First-principles data

| formula | symmetry | theory | remark | ΔEf [eV atom⁻¹] |
|---|---|---|---|---|
| AgTlSe2O8 | C2/m | HSE | doubtful: it includes the strain energy of another functional's geometry | -0.59 |